{"formula": "AlHO3Sr2", "sg": "I4mm", "xc": "r²SCAN shifted to the HSE06 gap", "static refractive index n(0)": 1.83, "electronic contribution to the dielectric constant": 3.34, "RI at 589 nm": 1.85, "long-wavelength refractive-index anisotropy": 0.032, "birefringence value (Δn) at λ = 589 nm": 0.034, "V_d": 43}
{"formula": "AlBi2BrSe4", "sg": "C2/m", "xc": "r²SCAN shifted to the HSE06 gap + SOC", "static refractive index n(0)": 3.28, "electronic contribution to the dielectric constant": 10.8, "RI at 589 nm": 4.11, "long-wavelength refractive-index anisotropy": 0.308, "birefringence value (Δn) at λ = 589 nm": 0.612, "direct absorption onset at α = 1 μm⁻¹ [eV]": 1.77}
{"formula": "Cl8Fe2Ti", "sg": "C2/m", "xc": "r²SCAN+U+rVV10 shifted to the HSE06 gap", "static refractive index n(0)": 2.05, "electronic contribution to the dielectric constant": 4.22, "long-wavelength refractive-index anisotropy": 0.235, "birefringence value (Δn) at λ = 589 nm": 1.924, "direct absorption onset at α = 1 μm⁻¹ [eV]": 1.79, "calculated E_onset − E_g [eV]": 0.06}
{"formula": "AsBa2BiZn", "sg": "P21/m", "xc": "r²SCAN+rVV10 shifted to the HSE06 gap", "static refractive index n(0)": 3.29, "electronic contribution to the dielectric constant": 10.8, "RI at 589 nm": 3.51, "long-wavelength refractive-index anisotropy": 0.817, "birefringence value (Δn) at λ = 589 nm": 0.368, "direct absorption onset at α = 1 μm⁻¹ [eV]": 1.02}
{"formula": "N3S3F3", "sg": "R-3", "xc": "r²SCAN+rVV10 shifted to the HSE06 gap", "static refractive index n(0)": 1.79, "electronic contribution to the dielectric constant": 3.20, "RI at 589 nm": 1.82, "long-wavelength refractive-index anisotropy": 0.124, "birefringence value (Δn) at λ = 589 nm": 0.135, "V_d": 34}
{"formula": "C6H20Cl4N4", "sg": "C2/m", "xc": "r²SCAN+rVV10 shifted to the HSE06 gap", "static refractive index n(0)": 1.69, "electronic contribution to the dielectric constant": 2.86, "RI at 589 nm": 1.71, "long-wavelength refractive-index anisotropy": 0.106, "birefringence value (Δn) at λ = 589 nm": 0.118, "V_d": 45}
{"formula": "AsBiSe3", "sg": "R3m", "xc": "r²SCAN+rVV10 shifted to the HSE06 gap", "static refractive index n(0)": 4.73, "electronic contribution to the dielectric constant": 22.3, "RI at 589 nm": 6.32, "long-wavelength refractive-index anisotropy": 0.334, "birefringence value (Δn) at λ = 589 nm": 0.993, "direct absorption onset at α = 1 μm⁻¹ [eV]": 0.94}
{"formula": "Ba2F7Y", "sg": "Pnma", "xc": "r²SCAN shifted to the HSE06 gap", "static refractive index n(0)": 1.45, "electronic contribution to the dielectric constant": 2.11, "RI at 589 nm": 1.46, "long-wavelength refractive-index anisotropy": 0.020, "birefringence value (Δn) at λ = 589 nm": 0.021, "V_d": 89}
{"formula": "Ac3Cl3NpO6", "sg": "P63/m", "xc": "r²SCAN shifted to the HSE06 gap", "static refractive index n(0)": 2.02, "electronic contribution to the dielectric constant": 4.07, "RI at 589 nm": 2.06, "long-wavelength refractive-index anisotropy": 0.052, "birefringence value (Δn) at λ = 589 nm": 0.062, "V_d": 30}
{"formula": "LiPo2Sc", "sg": "P-3m1", "xc": "r²SCAN+rVV10 shifted to the HSE06 gap", "static refractive index n(0)": 3.26, "electronic contribution to the dielectric constant": 10.6, "RI at 589 nm": 3.99, "long-wavelength refractive-index anisotropy": 0.274, "birefringence value (Δn) at λ = 589 nm": 0.393, "direct absorption onset at α = 1 μm⁻¹ [eV]": 1.74}
{"formula": "Ge4Li2O9", "sg": "Pca21", "xc": "r²SCAN shifted to the HSE06 gap", "static refractive index n(0)": 1.72, "electronic contribution to the dielectric constant": 2.97, "RI at 589 nm": 1.74, "long-wavelength refractive-index anisotropy": 0.002, "birefringence value (Δn) at λ = 589 nm": 0.003, "V_d": 51}
{"formula": "Cl6RhTl", "sg": "C2", "xc": "r²SCAN+rVV10 shifted to the HSE06 gap", "static refractive index n(0)": 2.15, "electronic contribution to the dielectric constant": 4.64, "RI at 589 nm": 2.29, "long-wavelength refractive-index anisotropy": 0.152, "birefringence value (Δn) at λ = 589 nm": 0.223, "V_d": 9.1}
{"formula": "KInBr4", "sg": "Pnna", "xc": "r²SCAN+rVV10 shifted to the HSE06 gap", "static refractive index n(0)": 1.79, "electronic contribution to the dielectric constant": 3.22, "RI at 589 nm": 1.84, "long-wavelength refractive-index anisotropy": 0.010, "birefringence value (Δn) at λ = 589 nm": 0.009, "V_d": 25}
{"formula": "EuLi2S4Si", "sg": "I-42m", "xc": "r²SCAN shifted to the HSE06 gap", "static refractive index n(0)": 2.10, "electronic contribution to the dielectric constant": 4.39, "RI at 589 nm": 2.17, "long-wavelength refractive-index anisotropy": 0.007, "birefringence value (Δn) at λ = 589 nm": 0.009, "direct absorption onset at α = 1 μm⁻¹ [eV]": 2.87}
{"formula": "Li2AgSbBr6", "sg": "R3", "xc": "r²SCAN+rVV10 shifted to the HSE06 gap", "static refractive index n(0)": 2.22, "electronic contribution to the dielectric constant": 4.95, "RI at 589 nm": 2.37, "long-wavelength refractive-index anisotropy": 0.008, "birefringence value (Δn) at λ = 589 nm": 0.008, "V_d": 10}
{"formula": "Br10Ca3Fr4", "sg": "I4/mmm", "xc": "r²SCAN+rVV10 shifted to the HSE06 gap", "static refractive index n(0)": 1.74, "electronic contribution to the dielectric constant": 3.02, "RI at 589 nm": 1.77, "long-wavelength refractive-index anisotropy": 0.004, "birefringence value (Δn) at λ = 589 nm": 0.004, "V_d": 36}
{"formula": "CrO6PmW", "sg": "P-31c", "xc": "r²SCAN+U shifted to the HSE06 gap", "static refractive index n(0)": 2.12, "electronic contribution to the dielectric constant": 4.48, "RI at 589 nm": 2.18, "long-wavelength refractive-index anisotropy": 0.075, "birefringence value (Δn) at λ = 589 nm": 0.083, "V_d": 24}
{"formula": "Ba2S5ZnZr", "sg": "Cmc21", "xc": "r²SCAN+rVV10 shifted to the HSE06 gap", "static refractive index n(0)": 2.44, "electronic contribution to the dielectric constant": 5.98, "RI at 589 nm": 2.64, "long-wavelength refractive-index anisotropy": 0.147, "birefringence value (Δn) at λ = 589 nm": 0.222, "direct absorption onset at α = 1 μm⁻¹ [eV]": 2.23}
{"formula": "HoLa2Na3Se6", "sg": "C2/m", "xc": "r²SCAN+rVV10 shifted to the HSE06 gap", "static refractive index n(0)": 2.36, "electronic contribution to the dielectric constant": 5.55, "RI at 589 nm": 2.52, "long-wavelength refractive-index anisotropy": 0.129, "birefringence value (Δn) at λ = 589 nm": 0.167, "V_d": 11}
{"formula": "Ba4GeI4", "sg": "C2/m", "xc": "r²SCAN+rVV10 shifted to the HSE06 gap", "static refractive index n(0)": 2.50, "electronic contribution to the dielectric constant": 6.23, "RI at 589 nm": 2.13, "long-wavelength refractive-index anisotropy": 0.137, "birefringence value (Δn) at λ = 589 nm": 0.209, "direct absorption onset at α = 1 μm⁻¹ [eV]": 0.84}
{"formula": "Cu2LaNdO4", "sg": "P-3m1", "xc": "r²SCAN shifted to the HSE06 gap", "static refractive index n(0)": 2.04, "electronic contribution to the dielectric constant": 4.18, "RI at 589 nm": 2.13, "long-wavelength refractive-index anisotropy": 0.126, "birefringence value (Δn) at λ = 589 nm": 0.160, "V_d": 16}
{"formula": "I6SbY", "sg": "C2", "xc": "r²SCAN+rVV10 shifted to the HSE06 gap", "static refractive index n(0)": 2.40, "electronic contribution to the dielectric constant": 5.78, "RI at 589 nm": 2.64, "long-wavelength refractive-index anisotropy": 0.064, "birefringence value (Δn) at λ = 589 nm": 0.104, "V_d": 6.9}
{"formula": "O7Pu2Rb", "sg": "Imma", "xc": "r²SCAN shifted to the HSE06 gap", "static refractive index n(0)": 2.20, "electronic contribution to the dielectric constant": 4.85, "RI at 589 nm": 2.40, "long-wavelength refractive-index anisotropy": 0.219, "birefringence value (Δn) at λ = 589 nm": 0.207, "direct absorption onset at α = 1 μm⁻¹ [eV]": 2.58}
{"formula": "Bi3Cl2O4Rb", "sg": "Amm2", "xc": "r²SCAN shifted to the HSE06 gap", "static refractive index n(0)": 2.09, "electronic contribution to the dielectric constant": 4.38, "RI at 589 nm": 2.16, "long-wavelength refractive-index anisotropy": 0.140, "birefringence value (Δn) at λ = 589 nm": 0.158, "V_d": 22}
{"formula": "As2CaCdNa2", "sg": "Pmc21", "xc": "r²SCAN shifted to the HSE06 gap", "static refractive index n(0)": 3.05, "electronic contribution to the dielectric constant": 9.31, "RI at 589 nm": 3.56, "long-wavelength refractive-index anisotropy": 0.077, "birefringence value (Δn) at λ = 589 nm": 0.110, "direct absorption onset at α = 1 μm⁻¹ [eV]": 0.98}
{"formula": "Y2MnHfO6", "sg": "P21/c", "xc": "r²SCAN+U shifted to the HSE06 gap", "static refractive index n(0)": 2.00, "electronic contribution to the dielectric constant": 4.02, "RI at 589 nm": 2.04, "long-wavelength refractive-index anisotropy": 0.050, "birefringence value (Δn) at λ = 589 nm": 0.055, "V_d": 41}
{"formula": "anatase (O2Ti)", "xc": "r²SCAN shifted to the HSE06 gap", "static refractive index n(0)": 2.30, "electronic contribution to the dielectric constant": 5.28, "RI at 589 nm": 2.39, "long-wavelength refractive-index anisotropy": 0.039, "birefringence value (Δn) at λ = 589 nm": 0.054, "V_d": 19, "measured": "refractive index 2.52 (anatase, mean index), electronic permittivity 6.25 (anatase, single crystal, from square of refractive index), size of the birefringence 0.073 (anatase, at 589 nm)"}
{"formula": "SrYIO6", "sg": "P-31c", "xc": "r²SCAN shifted to the HSE06 gap", "static refractive index n(0)": 1.77, "electronic contribution to the dielectric constant": 3.15, "RI at 589 nm": 1.80, "long-wavelength refractive-index anisotropy": 0.069, "birefringence value (Δn) at λ = 589 nm": 0.073, "V_d": 46}
{"formula": "SZn", "sg": "P63mc", "xc": "r²SCAN shifted to the HSE06 gap", "static refractive index n(0)": 2.28, "electronic contribution to the dielectric constant": 5.21, "RI at 589 nm": 2.37, "long-wavelength refractive-index anisotropy": 0.002, "birefringence value (Δn) at λ = 589 nm": 0.002, "V_d": 20, "measured": "SZn (cubic, F-43m): electronic permittivity 5.13; SZn (phase not stated): refractive index 2.35 (visible to near-IR); SZn (wurtzite, P63mc): size of the birefringence 0.004 (single crystal, at 1400 nm)"}
{"formula": "CeCl4Cs", "sg": "Cmcm", "xc": "r²SCAN+U shifted to the HSE06 gap", "static refractive index n(0)": 1.55, "electronic contribution to the dielectric constant": 2.40, "RI at 589 nm": 1.56, "long-wavelength refractive-index anisotropy": 0.017, "birefringence value (Δn) at λ = 589 nm": 0.018, "V_d": 56}
{"formula": "Co2Fe3O24P6V", "sg": "P1", "xc": "r²SCAN+U shifted to the HSE06 gap", "static refractive index n(0)": 1.95, "electronic contribution to the dielectric constant": 3.82, "RI at 589 nm": 2.16, "long-wavelength refractive-index anisotropy": 0.013, "birefringence value (Δn) at λ = 589 nm": 0.106, "direct absorption onset at α = 1 μm⁻¹ [eV]": 2.28}
{"formula": "CH3NH3SnBr3", "sg": "Pm", "xc": "r²SCAN+rVV10 shifted to the HSE06 gap", "static refractive index n(0)": 2.29, "electronic contribution to the dielectric constant": 5.22, "RI at 589 nm": 2.56, "long-wavelength refractive-index anisotropy": 0.212, "birefringence value (Δn) at λ = 589 nm": 0.318, "direct absorption onset at α = 1 μm⁻¹ [eV]": 1.34}